At the r2SCAN level, Nb5RhIr4 in P4/mmm shows an ε_2^inter(0.5 eV) of 45, an ε_2^inter(0.75 eV) of 27, an ε_2^inter(1 eV) of 17, an ε_2^inter(1.25 eV) of 9.3, an ε_2^inter(1.5 eV) of 9.5 and an ε_2^inter(2 eV) of 27.
According to r2SCAN, Zr3Fe in C2/m has an ε_2^inter(0.5 eV) of 93, an ε_2^inter(0.75 eV) of 60, an ε_2^inter(1 eV) of 46, an ε_2^inter(1.25 eV) of 35, an ε_2^inter(1.5 eV) of 29 and an ε_2^inter(2 eV) of 25.
According to r2SCAN, RhPd3Si2 in Pmc21 has an ε_2^inter(0.5 eV) of 50, an ε_2^inter(0.75 eV) of 31, an ε_2^inter(1 eV) of 24, an ε_2^inter(1.25 eV) of 26, an ε_2^inter(1.5 eV) of 27 and an ε_2^inter(2 eV) of 18.
At the r2SCAN+U level, Eu2UF8 in I4/mmm shows an ε_2^inter(0.5 eV) of 0.48, an ε_2^inter(0.75 eV) of 0.03, an ε_2^inter(1 eV) of 0.00, an ε_2^inter(1.25 eV) of 0.00, an ε_2^inter(1.5 eV) of 0.00 and an ε_2^inter(2 eV) of 0.04.
At the r2SCAN level, Y3Ru2Ga4 in C2/m shows an ε_2^inter(0.5 eV) of 68, an ε_2^inter(0.75 eV) of 46, an ε_2^inter(1 eV) of 33, an ε_2^inter(1.25 eV) of 28, an ε_2^inter(1.5 eV) of 25 and an ε_2^inter(2 eV) of 18.
At the r2SCAN level, Y3Pt5 in Cmmm shows an ε_2^inter(3 eV) of 11 and an ε_2^inter(5 eV) of 8.7.
According to r2SCAN, Ti5Ir6Zn in Immm has an ε_2^inter(3 eV) of 26 and an ε_2^inter(5 eV) of 13.
At the r2SCAN level, Ca2Pd6Ge in P-3m1 shows an ε_2^inter(0.5 eV) of 30, an ε_2^inter(0.75 eV) of 41, an ε_2^inter(1 eV) of 33, an ε_2^inter(1.25 eV) of 17, an ε_2^inter(1.5 eV) of 15 and an ε_2^inter(2 eV) of 18.
At the r2SCAN level, Ru4AlSi3 in I4/mmm shows an ε_2^inter(0.5 eV) of 16, an ε_2^inter(0.75 eV) of 4.3, an ε_2^inter(1 eV) of 2.0, an ε_2^inter(1.25 eV) of 1.5, an ε_2^inter(1.5 eV) of 2.6 and an ε_2^inter(2 eV) of 7.1.
At the r2SCAN level, CaPd4As3 in P4/mmm shows an ε_2^inter(3 eV) of 9.3 and an ε_2^inter(5 eV) of 5.6.
At the r2SCAN+rVV10 level, PuAuBi2 in P4/nmm shows an ε_2^inter(3 eV) of 15 and an ε_2^inter(5 eV) of 8.5.
According to r2SCAN, YAu2Ge in Cmcm has an ε_2^inter(0.5 eV) of 29, an ε_2^inter(0.75 eV) of 22, an ε_2^inter(1 eV) of 18, an ε_2^inter(1.25 eV) of 21, an ε_2^inter(1.5 eV) of 18 and an ε_2^inter(2 eV) of 25.